Computed values

Q: What does r2SCAN+rVV10 give for ScTaGe (P4/nmm, no. 129)?
A: The enthalpy of formation is -0.68 eV/atom.

Task: estimate the PBE0 result for SrCrHf7O16 (P1).
Answer: enthalpy of formation -3.43 eV/atom